First-principles data

crystal  symmetry  system  method  remark  result
Cd2SiGeO6  R3  -  AM05  -  conduction-band effective mass 0.22 m0
Ir2BiAsS2  P21  -  HSE06 hybrid DFT  -  modulus of rigidity (Hill average) 101.1 GPa; E_VRH 250.9 GPa; IrBiS–IrAsS mixing energy (P213 endmembers as reference) 67.04 meV per atom; Voigt-Reuss-Hill Poisson ratio ν_VRH 0.241; longitudinal wave speed c_L in a polycrystal 5.100 km/s; transverse sound velocity v_t of the polycrystalline aggregate 2.980 km/s
Sc3HfCu2  P4/mmm  (110) facet, 9.0 Å thick layer  HSEsol+SOC  -  theoretical band gap E_g 0.00 eV
BaCa2Sn  Cmcm  (001) facet, 18.0 Å thick layer  HSE03+SOC  doubtful: it includes the strain energy of another functional's geometry  surface energy 0.59 J/m2
PtAu4  I4/m  (101) facet, 3.4 Å thick layer  r2SCAN meta-GGA  -  ⟨d_NN⟩ 2.699 Å; extent of the slab's atomic coordinates along the surface normal 2.572 Å; separation of the closest pair of atoms 2.677 Å
Pt4I3Br9  P1  -  DFT (PBEsol)  -  PtI3–PtBr3 mixing energy (C2/c endmembers as reference) -8.855 meV per atom
Ba2CdSb2  Cmc2_1  -  MACE-MPA-0 (machine-learned potential)  -  lowest Γ-point phonon frequency excluding acoustic modes (imaginary reported as negative) 39.19 cm-1
SrMg2AuGa  I4mm  Ag substituting for Mg, 1 in 10  r2SCAN meta-GGA  -  density of states N(E) averaged over approximately E_F ± 0.4 eV 0.530 states/eV per atom
KAsF6  C2/m  (010) surface, 11.5 Å film  DFT (PBEsol)  -  conduction band minimum below the vacuum level 3.96 eV
Cs2RuCl6  Fm-3m  (110) surface, 7.2 Å film  r²SCAN+D3(BJ)  doubtful: it includes the strain energy of another functional's geometry  surface energy 0.17 J/m2
ZrMoGe  Pnma  (010) facet, 5.3 Å thick layer  DFT (PBEsol)  -  vacuum work function 4.03 eV
Ca2Zn2In  P4/mbm  Mg_In defect, 1 out of 6  DFT (PBEsol)  -  substitution energy 0.57 eV